Calculated properties

Compound; Symmetry; Functional; c44 [GPa]; ν (Hill average); Polycrystalline longitudinal elastic wave velocity vl [km s⁻¹]; Polycrystalline transverse sound velocity [km s⁻¹]; Debye temperature from elastic wave velocities [K]
KScS2; P-3m1; PET-OMAD-S+D3(BJ) (machine-learned potential); 31.53; 0.245; 5.939; 3.453; 409.9
SrAl2PtPb; I4mm; MACE-MPA-0 (machine-learned potential); 23.77; 0.353; 3.127; 1.489; 173.9